W13Mo3 (Amm2, no. 38)
functional: r²SCAN
Im ε_inter at ħω = 3 eV: 21
Im ε_inter at ħω = 5 eV: 22

Sr3AlN3 (P6_3/m, no. 176)
functional: r²SCAN
r2SCAN gap without SOC: 0.82 eV

K2TcO4 (C2/m)
functional: r²SCAN
DOS effective mass md* of the conduction band: 15 m0
NC (300 K): 1.4e+21 cm^-3
spacing of the two lowest conduction bands in the spin channel of the CBM: 0.00 eV
hole effective mass: 31 m0
mh* (DOS): 17 m0
NV (300 K): 1.7e+21 cm^-3

BiTeCl (P6_3mc, no. 186)
functional: r2SCAN shifted to the HSE06 gap with spin–orbit coupling
calculated optical absorption onset relative to Eg: 0.08 eV
direct absorption onset at α = 10 μm⁻¹: 1.63 eV
direct absorption coefficient at 589 nm: 19 per μm
photovoltaic efficiency limit of a 0.5 μm film from direct optical transitions: 27.2 %

CsHgCdF6 (C2/m)
functional: HSE06
calculated bandgap energy: 1.9 eV

Rb2Ti3O7 (P21/m)
functional: r²SCAN
calculated direct band gap: 3.50 eV

YHf3Rh4 (R-3m, no. 166)
functional: r²SCAN
Im ε_inter at ħω = 3 eV: 11
Im ε_inter at ħω = 5 eV: 13

La3Pd4Zn7 (C2/m, no. 12)
functional: r²SCAN
average QTAIM charge of La: 1.49 e
average QTAIM charge of Pd: -1.00 e
average QTAIM charge of Zn: -0.06 e

Y2NbRu2 (Immm), 99Ru Mössbauer spectrum
functional: r²SCAN
Ru isomer shift δ (vs. Ru metal): 0.23 mm/s
Ru Mössbauer quadrupole coupling constant e²qQ: 0.62 mm/s
Vzz(Ru): 7.98 ×10²¹ V/m²
EFG asymmetry parameter η at the Ru site: 0.35

Cs2PbCl6 (Fm-3m, no. 225)
functional: r2SCAN+rVV10
electron band mass: 0.50 m0

La3Pd3Cu2 (Cmcm)
functional: r²SCAN
N_5d(EF) of La in states/(eV·La atom): 0.87
N_4f(EF) of La in states/(eV·La atom): 0.066
N_4d(EF) of Pd in states/(eV·Pd atom): 0.13
N_3d(EF) of Cu in states/(eV·Cu atom): 0.079

Sr2YZrAs4 (P2/m, no. 10)
functional: r2SCAN+rVV10
Im ε_inter at ħω = 0.5 eV: 16
Im ε_inter at ħω = 0.75 eV: 15
Im ε_inter at ħω = 1 eV: 11
Im ε_inter at ħω = 1.25 eV: 13
Im ε_inter at ħω = 1.5 eV: 11
Im ε_inter at ħω = 2 eV: 9.4